r2SCAN+U run on TlTiVF6 [C2/c] finished: average Tl Bader charge = 0.93 e, average Ti Bader charge = 2.20 e, average V Bader charge = 1.62 e, average F Bader charge = -0.79 e
r2SCAN run on Sn3GaSr2 [Cm] finished: average Sr Bader charge = 1.35 e, average Ga Bader charge = -0.38 e, average Sn Bader charge = -0.77 e
r2SCAN run on Sr4AgZn [P4/mmm] finished: average Sr Bader charge = 0.95 e, average Ag Bader charge = -1.88 e, average Zn Bader charge = -1.92 e
r2SCAN+rVV10 run on La4KTe5 [Immm] finished: average K Bader charge = 0.75 e, average La Bader charge = 1.57 e, average Te Bader charge = -1.41 e